Computed values

Q: What does mBEEF give for the (10-10) surface of Hf3RhPd2Al3 in P-62m (6.2 Å film) (remark: doubtful: it includes the strain energy of another functional's geometry)?
A: The surface energy σ is 2.04 J m⁻².